We ran HSE on λ-MnO$_2$ and found that its calculated electronic band gap is 3.15 eV. Experimentally, MnO2 (β, P42/mnm) has a band gap of 0.26 eV.

When AsBrCu2 (#156) is calculated with PET-OMat-S (machine-learned potential), the C$_{44}$ is 8.76 GPa, the Poisson's ratio (Voigt–Reuss–Hill average) is 0.408, the isotropic aggregate V$_P$ is 3.402 km s⁻¹, the polycrystalline shear wave velocity is 1.341 km s⁻¹ and the Debye temperature (elastic) is 163.9 K.

We ran r2SCAN+rVV10 on TiNbO$_4$ (Pmn2$_1$) (fixed NbWO$_4$ cell) and found that its DOS within ~0.4 eV of E$_F$ is 0.219 states/eV per atom.

We ran GFN1-xTB (tight binding) on GeSi5N8 (R-3m) (at 3 GPa) and found that its electron effective mass is 0.38 m0.

When 2H-SiGe (uniaxially strained by -1% along [1$\bar{1}$00]) is calculated with GFN1-xTB (tight binding), the strain-induced change in total energy is 0.799 meV atom⁻¹ and the σ (uniaxial, tension positive) is -1.098 GPa.

When Hf2NiCu (Amm2) (+1% biaxial strain in the (001) plane) is calculated with GGA-PBEsol, the DOS within ~0.2 eV of E$_F$ is 0.967 states/eV per atom, the mean Fermi speed is 2.264 10⁵ m/s and the strain-induced change in total energy is 1.649 meV atom⁻¹.

We ran r²SCAN on a 2D sheet of CdF$_2$ and found that its ΔH$_f$ is -2.34 eV atom⁻¹.

We ran r²SCAN on Nb$_2$Ti$_3$C$_2$N$_3$ (Imm2) (-0.75% biaxial strain parallel to (001)) and found that its lattice parameter a is 3.048 angstrom, its lattice constant b is 4.308 angstrom, its cell length c is 15.51 angstrom, its ρ is 6.451 g/cm3, its mean NN distance is 2.145 angstrom and its distance from carbon to the closest atom in its first coordination shell is 2.118 angstrom.